Simulation summary

Formula & Theory & Remark & Energy of reaction with all species adsorbed separately [eV] \\
\hline
MoO$_2$Cl(a) → MoOCl(a) + O(a) on the Mo(321) facet & RPBE//rev-vdW-DF2 & this method puts whole depositions too far uphill & -0.55 \\
c-[C(C(C)(CH$_2$))CCHC(CH$_3$)(O)CHCH]* → c-[C(C(C)(CH$_2$))CCC(CH$_3$)(O)CHCH]* + H* on Ru(10$\bar{1}$1) & RPBE//rev-vdW-DF2 & not checked against measurements & -0.10 \\